DFT results

r2SCAN gives Zn4SbTe2I(211) surface [I-42m] a surface energy σ of 0.4 J m⁻². HSE06 predicts that TlAgCd2Te4 [Pmn21] has a calculated smallest direct band-gap energy Eg,dir of 0.75 eV. PBEsol gives TlKS(101) surface [Pnma] an ionization potential of 3.4 eV. r²SCAN+rVV10 predicts that Mo2ZrO8 [C2/m] has an ω_max(Γ) with LO–TO splitting of 992 cm⁻¹ and a static dielectric constant perpendicular to the layers of 13.12. r2SCAN gives G-type Nd2Si2O7 [P21/c] a bulk modulus B of 93 GPa. r2SCAN gives Mg6B2N [P-6m2] a magnetic moment of 0.0 μB per atom. HSE06 gives Hf3GeO8 [I-42m] a calculated band gap of 6.4 eV. r2SCAN gives BiRu2Y5 [I4/mcm] a magnetic moment of 0.0 μB per atom. strained cells' levels (r²SCAN, without spin-orbit coupling) gives InMgCuTe3 [Cm] a hole deformation potential of 2.3 eV. PBEsol predicts that SnY2Ca [P4/mmm] has a volume of 28 Å³ per atom. HSE06 predicts that CuGaGeTe4 [I-4] has a volume of 30 Å³ per atom. r²SCAN+rVV10 predicts that Mg2(NO3)(OH)3 [P21] has a magnetic moment of 0.0 μB per atom. HSE06 gives Ta4Cu2O11 [C2/c] (temperature: 300) a mean phonon thermal conductivity κph at 300 K for isotopically pure material (Boltzmann transport, HSE06) of 2.55 W m⁻¹ K⁻¹, a four-phonon scattering fraction for heat-carrying phonons at 300 K (BTE, HSE06) of 14.2 % and a HSE06 BTE mean free path Λ50 at 50% thermal conductivity accumulation at 300 K of 6.8 nm. r2SCAN predicts that E-phase NiTiSi has a G-modulus of 115 GPa and an E-modulus of 286 GPa. r2SCAN predicts that ScTbSe2 [R-3m] (remark: 4f moments left out) has a magnetic moment of 0.0 μB per atom. strained cells' stresses (r²SCAN) gives AgAu3O6 [P1] (temperature: 900, bands: hse06, carriers: electrons, doping: 19) a longitudinal modulus CL as entered in AMSET of 156 GPa. r2SCAN gives Li3Ca4NbSi4 [P-43m] a G-modulus of 25 GPa and an E-modulus of 64 GPa. r2SCAN predicts that Na2HfO3 [C2/m] has a G-modulus of 62 GPa and an E-modulus of 153 GPa. r²SCAN+rVV10 predicts that H3O4N [R3c] has a formation enthalpy of -0.7 eV/atom. r2SCAN predicts that NbTi2B6 [C2/m] has a density of 5.34 g/cm3, a signed distance to the hull of all other phases (positive above) of -5 meV atom⁻¹, an E_coh per atom of 6.87 eV/atom and a total DOS at the Fermi energy of 0.21 per eV per atom. r2SCAN gives Al2Ti4CO [P-3m1] a r2SCAN electron-phonon resistivity at 300 K in the lowest-resistivity direction, including any SOC correction of 27.07 micro-ohm cm. Boltzmann equation in PET-OMat, on a structure that the potential relaxed and DFT didn't predicts that IrTiLiSi [F-43m] (temperature: 300) has an off-diagonal share of the lattice thermal conductivity at 300 K in an MLIP-based BTE calculation of 1.00 %, a proportion of heat-carrying phonon scattering due to 4-phonon interactions at 300 K (Peierls-Boltzmann equation, machine-learning force field) of 5.0 %, a Λ at κ_cum/κL = 0.5 (MLP-based phonon BTE, 300 K) of 99.6 nm, a MLIP lattice thermal conductivity in the a direction at 300 K from the phonon BTE of 20.14 W m⁻¹ K⁻¹, a phononic thermal conductivity κph parallel to the crystallographic b axis at 300 K from the BTE with a machine learning potential (MLP) of 20.14 W m⁻¹ K⁻¹ and a lattice thermal conductivity along the c axis at 300 K (BTE, MLIP) of 20.14 W m⁻¹ K⁻¹. r2SCAN gives InSn2TeSe2 [Imm2] a density of 6.14 g/cm3, a signed distance to the hull of all other phases (positive above) of 71 meV atom⁻¹, an E_coh per atom of 3.10 eV/atom and a total DOS at the Fermi energy of 0.12 per eV per atom. r2SCAN predicts that BiPtK [P213] has a magnetic moment of 0.0 μB per atom.